Computed values

r²SCAN gives the noncentrosymmetric orthorhombic Pca2₁ polymorph of Hf₀.₅Zr₀.₅O₂ ((001) film, equibiaxial strain +3%, one SQS realization, cell contents Hf₁₆Zr₁₆O₆₄) (remark: not checked against measurements) a mean strain-clamped static permittivity, electronic plus ionic of 28.5, an out-of-plane static relative permittivity of the film, strain-clamped of 29.2, an ε_∞ (mean) of 4.84, a low-frequency dielectric constant along [100], the long axis, at constant strain of 21.4, an ε_22^S (static) of 34.9 and a static dielectric tensor component ε_33 at fixed strain, with 3 along the polar axis c of 29.2. r²SCAN+rVV10//rev-vdW-DF2 gives the reaction Ru(PhEt)(chd)* → Ru(cyclo[C(CHCH3)CHCHCHCHCH])(chd)* + H* on Ru(0001) precovered with 7.5 O per nm² (1.59 nm² cell, PhEt: ethylbenzene, chd: 1,3-cyclohexadiene) (remark: the same calculation in rev-vdW-DF2 missed its lab check on clean surfaces' barriers) an E_a from the adsorbed reactant of 0.35 eV and a ΔE_a,app (covered − clean), with gas-phase reference states of 0.52 eV. RPA@PBEsol//r²SCAN+rVV10 gives AlMe2Cl adsorbed on TiN(111), with a full layer of NH in the places of the next N (adsorbed without dissociation, 1.08/nm²) (remark: not checked against measurements; an idealized termination; counts from the monomer, though the vapour can be largely dimers; a bond of the surface opens) an adsorption energy, defined as E(adsorbate/surface) − E(surface) − E(free adsorbate) of -1.24 eV. PBEsol predicts that polar orthorhombic (Pca21) Hf0.5Zr0.5O2 with Ca on 6.25% of the cation sites and compensating vacancies on 3.12% of the O sites ((111) film at +2% biaxial strain, one quasi-random Hf15Zr15Ca2O62 cell) (remark: not checked against measurements) has a calculated bandgap (counting any defect levels) of 3.59 eV. HSE06 (partly with r²SCAN force constants) + T-matrix and Boltzmann transport predicts that F on O's site in wurtzite BeO (P63mc) (charge +1, no free-carrier scattering, 1e20 defects/cm³, averaged over directions) (remark: the same calculation in r2SCAN missed its lab check on dopants that give free carriers; the defect's scattering is probably a little low) has a lattice thermal conductivity (LTC) at T = 200 K of 406 W m⁻¹ K⁻¹, a lattice thermal conductivity (LTC) at T = 400 K of 189 W m⁻¹ K⁻¹ and a lattice thermal conductivity (LTC) at T = 600 K of 124 W m⁻¹ K⁻¹. r²SCAN+rVV10 predicts that atomic F adsorbed on α-cristobalite SiO2(101) with 4.9 Si-CH3 per nm² (coverage 0.61 per nm²) (remark: at best metastable, as a reacted form is lower in r2SCAN+rVV10; a bond of the surface opens) has a deformation energy of the surface of 6.56 eV, an adsorbate-surface interaction energy E_int at the adsorbed geometry of -7.38 eV, a nonlocal dispersion contribution to the adsorption energy of -0.04 eV, a ΔZPVE upon adsorption of 0.07 eV and a highest harmonic vibrational frequency of the adsorbate of 873 cm⁻¹. ωB97M-V//ωB97X-D3(BJ) gives the gas-phase dissociative ionization e⁻ + RhI4 → RhI3 + I⁺ + 2 e⁻ (remark: not checked against measurements; includes a large, rough spin-orbit shift; a ground state's spin is unsure) a thermochemical onset at 0 K of 11.40 eV. HSE06 predicts that AuCd-type MoIr (r2SCAN-optimized geometry with lattice parameters b < a < c) has a product of bulk resistivity and electron mean free path for current along a, with constant mean free path of 6.59 ×10⁻¹⁶ Ω m², a resistivity–mean free path product for transport along b, constant-λ approximation of 6.15 ×10⁻¹⁶ Ω m², a ρ₀λ product along c (constant mean free path approximation) of 8.61 ×10⁻¹⁶ Ω m² and a resistivity times electron mean free path (same λ for all states, from the directional mean of the conductivity) of 6.97 ×10⁻¹⁶ Ω m².